Task: estimate the r2SCAN+U result for Cr(SO4)F (space group C2/c).
Answer: hole effective mass at 5° from the a axis 3.9 m_0, hole effective mass along b 4.0 m_0 and m_h* (5° from c*) 20 m_0